Calculated properties

With r2SCAN molecular dynamics, we obtain for the recoil ejection of O from the surface of initially adsorbate-free Ru(10-10) slab with O added at an areal density of 13.1 nm⁻² (T = 0 K, cell area A = 0.92 nm², E_recoil = 5.101 eV, outward and ⊥ surface, outermost O bound to 2 substrate Ru atoms, single trajectory) a restoring force on the oxygen atom at t = 7.35 fs of 5.24 eV/Å, a restoring force on the oxygen atom at t = 17.44 fs of 2.55 eV/Å, a restoring force on the oxygen atom at t = 32.83 fs of 0.86 eV/Å and a restoring force on the oxygen atom at t = 53.83 fs of 0.25 eV/Å.
Calculations on the recoil ejection of O from the surface of bare anatase TiO2(101) (T = 0 K, cell area A = 1.16 nm², E_recoil = 9.947 eV, outward and ⊥ surface, outermost O bound to 2 substrate Ti atoms, single trajectory) with r2SCAN molecular dynamics yield a restoring force on the oxygen atom at t = 5.09 fs of 5.96 eV/Å, a restoring force on the oxygen atom at t = 11.2 fs of 4.97 eV/Å, a restoring force on the oxygen atom at t = 18.98 fs of 2.54 eV/Å, a restoring force on the oxygen atom at t = 26.69 fs of 1.89 eV/Å, a restoring force on the oxygen atom at t = 37.64 fs of 1.26 eV/Å and a restoring force on the oxygen atom at t = 52.86 fs of 0.63 eV/Å.